Calculated properties

Crystal, Space group, Case, Functional, Result
Cl4 Mn1 Zn1, Fdd2, -, r²SCAN+U, E_form -1.45 eV atom⁻¹
NaB3O5, C2221, no spin, r²SCAN+rVV10, bulk modulus 86 GPa
L10 Ni2FeGa, -, "double counting: fixed, kelvin: 600", "PBEsol+DMFT at 600 K with a fixed double counting, paramagnetic", "charge gap of the paramagnetic DMFT solution 0.0 eV; largest long-time local moment (z component, paramagnetic DMFT) 2.4 μB; highest DMFT-calculated instantaneous local moment along the quantization axis 2.66 μB"
KTaN2, I-42d, -, DFT (r2SCAN), E_form -1.11 eV atom⁻¹